First-principles data

## the gas-phase ion-pair formation e⁻ + HfCl2Br → HfCl2⁺ + Br⁻ + e⁻
r2SCAN-D4//ωB97X-D3(BJ) results
remark: not checked against measurements
minimum energy thermochemically required for the reaction at 0 K: 8.77 eV

## gas-phase dissociative electron attachment e⁻ + GeMe(OH)3 → GeMe(OH)2 + OH⁻
ωB97M-V//ωB97X-D3(BJ) results
remark: not checked against measurements
minimum energy thermochemically required for the reaction at 0 K: 2.82 eV